DFT results

* diamond cubic Si in Fd-3m, interstitial Si, charge +1, spin 1/2, about C3v symmetry, nucleus: Si with 4 Si at 2.35 to 2.37 Å, 4.49 Å from the atom with the most spin, mean of 3 alike: DD-PBE0 on HSE06 geometries (remark: this charge is never the stable one) net spin on the atom (in its Voronoi cell) 0.024 electrons
* 4H-SiC in P63mc, P on Si's site next to interstitial C, 4H polytype, charge +1, spin 1, on the hexagonal site of Si, about Cs symmetry, nucleus: Si with 4 C at 1.79 to 1.88 Å, 1.79 Å from the atom with the most spin, mean of 2 alike: PBEsol on HSE06 geometries net spin on the atom (in its Voronoi cell) 0.053 electrons
* beta-silicon nitride, vacant N site complexed with an Al-for-Si substitution, charge -1, spin 1/2, on the N site with 3 Si at a mean 1.73 Å, about Cs symmetry, nucleus: Si with 3 N at 1.76 to 1.78 Å, with the most spin: r2SCAN on HSE06 geometries net spin on the atom (in its Voronoi cell) 0.304 electrons
* HfSiO4 (hafnium silicate) in No. 141, vacant O site, charge -1, spin 1/2, about Cs symmetry, nucleus: Si with 3 O at 1.69 Å, 2.91 Å from the atom with the most spin: HSE06 (remark: this charge is never the stable one) net spin on the atom (in its Voronoi cell) 0.093 electrons, net p spin on the atom (in its PAW sphere) 0.006 electrons, net d spin on the atom (in its PAW sphere) 0.012 electrons